{"formula": "wurtzite GaN", "sg": "P63mc", "case": "Fe on Ga's site next to interstitial Be, charge +1, spin 2, about Cs symmetry, nucleus: Ga with 4 N at 1.92 to 1.96 Å, 2.98 Å from the atom with the most spin, mean of 2 alike", "xc": "HSE06", "⁶⁹Ga quadrupolar coupling constant CQ [MHz]": 6.40, "EFG asymmetry (Vxx − Vyy)/Vzz": 0.44, "Voronoi spin population of the atom [electrons]": 0.009, "local s-channel spin population (PAW-sphere projection) [electrons]": 0.002, "p contribution to the site's PAW-sphere spin magnetisation [electrons]": 0.003, "atomic d spin population ρd (PAW sphere) [electrons]": 0.004}
{"formula": "wurtzite AlN", "sg": "P63mc", "case": "C on N's site next to Ga on Al's site, charge +1, spin 1, about C1 symmetry, nucleus: Ga with 3 N at 1.90 to 1.94 Å and 1 C at 2.00 Å, part of the defect, 2.0 Å from the atom with the most spin", "xc": "DD-PBE0 on HSE06 geometries", "⁶⁹Ga quadrupolar coupling constant CQ [MHz]": -15.1, "Voronoi spin population of the atom [electrons]": 0.024}
{"formula": "beta-Ga2O3", "sg": "C2/m", "case": "Be on Ga's site, charge +1, spin 1, on the Ga site with 4 O at a mean 1.84 Å, about C1 symmetry, nucleus: Ga with 4 O at 1.81 to 1.93 Å, 3.37 Å from the atom with the most spin", "xc": "HSE06", "remark": "a lower, rearranged state exists", "⁶⁹Ga quadrupolar coupling constant CQ [MHz]": 30.9, "EFG asymmetry (Vxx − Vyy)/Vzz": 0.89, "Voronoi spin population of the atom [electrons]": -0.007, "local s-channel spin population (PAW-sphere projection) [electrons]": -0.004, "p contribution to the site's PAW-sphere spin magnetisation [electrons]": -0.009, "atomic d spin population ρd (PAW sphere) [electrons]": 0.003}
{"formula": "rutile titanium dioxide", "sg": "P4_2/mnm", "case": "Ga incorporated on the Ti sublattice complexed with an O monovacancy, charge 0, spin 1/2, about C1 symmetry, nucleus: Ga with 5 O at 1.83 to 1.95 Å, part of the defect, 7.3 Å from the atom with the most spin", "xc": "HSE06", "remark": "the defect's images may have set the spin's place", "⁶⁹Ga quadrupolar coupling constant CQ [MHz]": 14.7, "EFG asymmetry (Vxx − Vyy)/Vzz": 0.53, "Voronoi spin population of the atom [electrons]": 0.000}
{"formula": "tetragonal germanium dioxide", "case": "Ga incorporated on the Ge sublattice complexed with an O monovacancy, charge 0, spin 1/2, about Cs symmetry, nucleus: Ga with 5 O at 1.86 to 1.95 Å, part of the defect, 2.95 Å from the atom with the most spin", "xc": "DD-PBE0 on HSE06 geometries", "remark": "this charge is never the stable one", "⁶⁹Ga quadrupolar coupling constant CQ [MHz]": 25.1, "Voronoi spin population of the atom [electrons]": 0.079}
{"formula": "IGZO (InGaZnO4)", "sg": "P2/m", "case": "W incorporated on the In sublattice complexed with an In monovacancy, Ga and Zn ordered in rows, charge -1, spin 1/2, on the In site with 6 O at a mean 2.19 Å and the In site with 6 O at a mean 2.19 Å, about C1 symmetry, nucleus: Ga with 5 O at 1.87 to 2.17 Å, 3.57 Å from the atom with the most spin", "xc": "PBEsol on HSE06 geometries", "remark": "sensitive to the k-mesh", "⁶⁹Ga quadrupolar coupling constant CQ [MHz]": 13.8, "Voronoi spin population of the atom [electrons]": 0.005}